DFT results

HSE06 hybrid DFT run on PdAl2 [Fm-3m], Sb substituting for Al, 1 in 32 (remark: doubtful) finished: density of states within about 0.4 eV of the Fermi level = 0.279 states/eV per atom